Simulation summary

## Sc<sub>6</sub>P<sub>2</sub>As<sub>3</sub>Sb (No. 12), point defect Sn<sub>P</sub>, 1/6 substitution
r²SCAN results
lattice constant a: 17.02 Å
lattice constant b: 3.901 Å
lattice constant c: 7.829 Å
mean distance from the doped site to its 6 nearest neighbours: 2.870 Å
change in volume per atom: 1.652 %

## Fe<sub>2</sub>Al, thin (0001)-oriented layer, ~10 Å thick ({111} of the parent cubic lattice)
GGA-PBEsol results
lattice constant a: 4.005 Å
mean distance to the nearest neighbour: 2.366 Å
height between the outermost atoms: 8.776 Å

## Ni<sub>2</sub>In<sub>2</sub>Bi (No. 156), point defect Pb<sub>Bi</sub>, 1/6 substitution
r²SCAN results
lattice constant a: 4.464 Å
lattice constant c: 5.526 Å
mean distance from the doped site to its 11 nearest neighbours: 3.000 Å
change in volume per atom: -0.405 %

## Al<sub>7</sub>N<sub>2</sub>As<sub>5</sub> (No. 8), point defect Cd<sub>Al</sub> (site 4 of 4), 1/14 substitution
r²SCAN results
lattice constant a: 6.441 Å
lattice constant b: 26.78 Å
lattice constant c: 3.672 Å
mean distance from the doped site to its 4 nearest neighbours: 2.572 Å
change in volume per atom: 0.770 %

## SrAgO<sub>2</sub> (No. 12)
r²SCAN results
lattice constant a: 7.231 Å
lattice constant b: 9.510 Å
lattice constant c: 3.587 Å
density: 6.127 g/cm³
mean distance to the nearest neighbour: 2.172 Å
β of the conventional cell: 90.76 °

## EuBi<sub>2</sub>O<sub>4</sub>Cl (No. 123), point defect Se<sub>Cl</sub>, 1/4 substitution
GGA-PBEsol results
lattice constant a: 3.865 Å
lattice constant c: 8.892 Å
mean distance from the doped site to its 20 nearest neighbours: 3.542 Å
change in volume per atom: -0.470 %

## HfTi<sub>5</sub>Rh<sub>8</sub>In<sub>2</sub> (No. 10)
r²SCAN results
remark: doubtful: the cells may differ in a second way, such as a distortion that only some of them made, so their differences needn't come from the stated change
lattice constant a: 8.061 Å
lattice constant b: 4.244 Å
lattice constant c: 8.102 Å
β of the conventional cell: 116.6 °

## La<sub>6</sub>IrSn<sub>2</sub> (No. 189)
r²SCAN results
lattice constant a: 8.522 Å
lattice constant c: 4.516 Å
density: 7.384 g/cm³
mean distance to the nearest neighbour: 3.217 Å
shortest distance between two atoms: 2.996 Å

## Mn7YO12 (Im-3)
r²SCAN results
remark: not the ground state
lattice constant a: 7.403 Å

## SrAg3Ga2 (P6/mmm)
r²SCAN results
lattice constant a: 5.803 Å
lattice constant c: 4.291 Å

## Ti<sub>3</sub>Pd<sub>5</sub> (No. 123)
r²SCAN results
lattice constant a: 3.276 Å
lattice constant c: 11.44 Å
density: 9.135 g/cm³
mean distance to the nearest neighbour: 2.661 Å
mean distance from Ti to its 14 nearest neighbours: 2.901 Å
lab value: a = 3.263, c = 11.436 Å (tetragonal tP8)

## Sr2Cu3Al6 (P-62m)
r²SCAN results
lattice constant a: 7.782 Å
lattice constant c: 4.178 Å
density: 4.000 g/cm³
mean distance to the nearest neighbour: 2.630 Å
shortest distance between two atoms: 2.446 Å

## AgNCO (No. 11), point defect Hg<sub>Ag</sub>, 1/8 substitution
r2SCAN+D3(BJ) results
lattice constant a: 3.263 Å
lattice constant b: 6.332 Å
lattice constant c: 5.607 Å
mean distance from the doped site to its 2 nearest neighbours: 2.496 Å
change in volume per atom: 2.011 %

## In7GaSe5S3 (P3m1), Sb substituting for S (site 3 of 3), 1 in 12
r2SCAN+D3(BJ) results
lattice constant a: 3.953 Å
lattice constant c: 33.16 Å
mean distance from the doped site to its 3 nearest neighbours: 2.735 Å
change in volume per atom: 0.961 %

## TaMoS<sub>3</sub>Se (No. 8)
r2SCAN+D3(BJ) results
lattice constant a: 5.688 Å
lattice constant b: 3.283 Å
lattice constant c: 12.43 Å
density: 6.544 g/cm³
mean distance to the nearest neighbour: 2.455 Å
mean distance from Ta to its 6 nearest neighbours: 2.457 Å

## CaYAl<sub>2</sub>Si<sub>2</sub> (No. 12)
r²SCAN results
lattice constant a: 7.211 Å
lattice constant b: 4.154 Å
lattice constant c: 8.506 Å
density: 3.117 g/cm³
mean distance to the nearest neighbour: 2.668 Å
mean distance from Y to its 12 nearest neighbours: 3.175 Å